Computed values

Calculations on InZrSc (#194) with BEEF-vdW yield a density of states within about 0.4 eV of the Fermi level of 1.243 states/eV per atom.